Calculated properties

| formula | case | theory | center-to-ligand d_min(As–H) [Å] | max. central atom-ligand distance d(As-H) [Å] | r(As-N) [Å] | H–As–H interatomic angle [deg] | smallest ∠(H–As–N) [deg] | max. bond angle H-As-N [deg] |
|---|---|---|---|---|---|---|---|---|
| gaseous AsH2(NHMe) | name: (methylamino)arsine | ωB97X-D3(BJ) | 1.520 | 1.534 | 1.840 | 91 | 95 | 100 |